Formula	Case	Theory	Remark	Result
β-Si$_3$N$_4$(0001) (6.0 NH$_2$/nm², 6.0 NH/nm²)	surface N atom (bonded to 2 H and Si, and to In of the adsorbate; donating an H bond to N; level with the adsorbate-free surface's top heavy atom; one of 2 alike) beside the adsorbed product of the step N-InMe2* + NH3 → N-InMe(NH2)* + CH4 (earlier: InMe3 binds at N-H and loses Me as CH4), coverage 0.67 × 10¹⁴ cm⁻²	r2SCAN+rVV10	the product may have lower forms	interatomic distance between bonded N and H atoms 1.02 Å; interatomic distance between bonded N and Si atoms 1.77 Å; N–In(ads) bond length 2.42 Å; H-bond distance between its own H and the accepting N atom 2.15 Å
Mo(110), with half a layer of O in threefold hollows (2×1)	N atom (bonded to H and 2 C, and to Mo of the surface; donating an H bond to O) of intact adsorbed HNMe2, coverage 0.89 per nm²	r2SCAN+rVV10	-	interatomic distance between bonded N and H atoms 1.02 Å; interatomic distance between bonded N and C atoms 1.48 Å; distance from adsorbate N to the bonded surface Mo atom 2.38 Å; H-bond distance between its own H and the accepting O atom 2.23 Å; height above the topmost non-hydrogen atom of the adsorbate-free surface 1.3 Å